HSE06 gives a (11-20)-oriented surface of rhombohedral KBiSe2 (R3m, No. 160) (8.4 Å film) a surface energy of 0.26 J m⁻².
HSE06 gives the (100) surface of La5InSe4 (I4/m) (9.7 Å film) (remark: doubtful: it includes the strain energy of another functional's geometry) a surface energy of 0.77 J m⁻².